DFT results

theta-Al2O3 (space group C2/m), V_O-V_Al associate, charge -2, spin 1/2, on the Al site with 4 O at a mean 1.77 Å and the O site with 3 Al at a mean 1.83 Å, about Cs symmetry, nucleus: Al with 5 O at 1.85 to 1.99 Å, with the most spin, mean of 2 alike by PBEsol on HSE06 geometries -> quadrupole coupling eQVzz/h of ²⁷Al 6.15 MHz, net spin on the atom (in its Voronoi cell) 0.284 electrons
Al1 Ni1 (space group Pm-3m), one C atom captured by the Ni monovacancy, C with 1 Ni and 4 Al neighbors by PBEsol on rescaled r2SCAN geometries (remark: not checked against measurements) -> binding energy of interstitial C to the vacancy (positive if they attract, without zero-point energy) 0.39 eV, binding energy of interstitial C to the vacancy (positive if they attract, with zero-point energy from r2SCAN) 0.41 eV
C1 Mo2 (space group Pbcn), vacancy-mediated copper diffusion, on the Mo site, paired with a V_Mo, axes a < c < b by DFT-r2SCAN (remark: not checked against measurements; activation energies built on it missed their lab check) -> migration barrier (along [001]) 2.83 eV, upper bound on the migration barrier (within the (010) plane) 2.84 eV, upper bound on the migration barrier (in all three dimensions) 2.93 eV, top of the highest hop in which the guest moves (above the lowest guest-vacancy pair) 1.00 eV
asymmetric (1 -3 -1)/(-4 2 -1) GB with 78° misorientation in MnP-type RhSi by RPBE (remark: not checked against measurements; a lower structure may exist) -> grain boundary energy 0.95 J/m²